Computed values

Within r²SCAN+rVV10, a free-standing (101) film of 5 cation layers cut from tetragonal (P42/nmc) ZrO2 (indexed on a 3.6 × 3.6 × 5.2 Å cell, with 1 NH3 taken up on each face per 45 Å² cell) (remark: not checked against measurements) is found to have a CN_eff (cation layer 1 from the surface, two-face average) of 5.9, a CN_eff (cation layer 2 from the surface, two-face average) of 6.7 and a CN_eff (cation layer 3 from the surface, two-face average) of 6.7. Within r²SCAN-D4//ωB97X-D3(BJ), the gas-phase dissociative ionization e⁻ + Me2SO2 → CH3SO2 + CH3⁺ + 2 e⁻ (parent molecule: dimethyl sulfone) (remark: not checked against measurements) is found to have a reaction threshold energy from thermochemistry at 0 K of 12.83 eV.